| Formula | Case | Theory | Q_Bader(Be), mean [e] | Q_Bader(Hf), mean [e] | Q_Bader(Zr), mean [e] | Q_Bader(O), mean [e] |
|---|---|---|---|---|---|---|
| monoclinic (P21/c) Hf0.5Zr0.5O2 with Be on 9.38% of the cation sites and compensating vacancies on 4.69% of the O sites | stress-free, one quasi-random Zr15Hf14Be3O61 cell | r2SCAN+rVV10 | 1.76 | 2.71 | 2.68 | -1.37 |